DFT results

Q: What does r2SCAN give for InNb2Hf2 (I4/mmm)?
A: The E_f is -0.15 eV atom⁻¹.

Task: estimate the HSE06 result for Cu4BeS4Te (R3m).
Answer: E_f -0.28 eV atom⁻¹

Q: What does LDA give for SnIrZrLi (F-43m)?
A: The E_f is -0.82 eV atom⁻¹.

Q: What does PBEsol give for BiCu2LaO2Se2 (P4mm)?
A: The E_f is -1.36 eV atom⁻¹.